Computed values

According to r2SCAN on HSE06 geometries, a lanthanum-on-hafnium substitution (La_Hf) in HZO (Pc) (polar orthorhombic phase, Hf and Zr in alternate (001) planes, charge +1, spin 1, about C1 symmetry, nucleus: Zr with 7 O at 2.03 to 2.28 Å, 8.3 Å from the atom with the most spin) (remark: a lower, rearranged state exists; the defect's images may have set the spin's place; the isotropic part is numerically unsure by about 3 MHz; the isotropic part lacks core polarization; in a test radical the isotropic part was over 25% off the all-electron value) has an a_iso(⁹¹Zr) of -5.92 MHz.